reaction Ir(C2H4)2(Cp)* → Ir(cyclo[CCHCHCHCH])(C2H4)2* + H* on Ir(100) by harmonic transition-state theory on rev-vdW-DF2 (remark: this method missed its lab check on barriers) => log10 of the forward rate constant in s⁻¹ at 200 °C 7.8, log10 of the forward rate constant in s⁻¹ at 300 °C 8.6, log10 of the forward rate constant in s⁻¹ at 400 °C 9.2, log₁₀ of the surface reaction probability per collision from the gas phase at 300 °C 0.0